{"formula": "monolayer of SnS-type SiGeSe2 whose upper sublayer holds Si and Se and whose lower sublayer holds Ge and Se", "case": "clamped-lattice coherent switching, path coordinate s taken over all atoms", "xc": "r²SCAN+rVV10", "remark": "not checked against measurements", "armchair-direction polar displacement of the metals at reaction coordinate s = 2 Å [Å]": -0.42, "armchair-direction polar displacement of the metals at reaction coordinate s = 2.27 Å [Å]": -0.57, "armchair-direction polar displacement of the metals at reaction coordinate s = 2.51 Å [Å]": -0.68}